amorphous SiO2 surface with an OH density of 4.1 nm⁻², inhibitor layer of methoxytrimethylsilane (bound by SiMe3(OMe) + H* → SiC3H9* + CH4O), lateral cell area 1.45 nm², 0.7 molecules per square nanometre by r²SCAN+rVV10 (remark: one patch of a glass that a learned potential made; the slab has a lower form; this layer may not form) -> E_HOMO − E_vac of the slab -7.64 eV, conduction band minimum of the slab relative to vacuum -1.82 eV
Si(100)-(2×1), with one F on each dimer atom, etch step F2(g) → F (on a further Si) + F (on a further Si and its neighbour Si), with the surface's Si-Si parted (the first reaction of F2 near the C-Si dimer bond of (*Si)2(*SiF)CF; C in place of the reacting Si atom), 1.18 nm² cell by r²SCAN+rVV10 (remark: its k-points omit Γ, so the gap may be too wide) -> highest occupied level of the slab relative to the vacuum level before reaction -6.78 eV, LUMO level of the slab before the etch step (E_vac = 0) -5.40 eV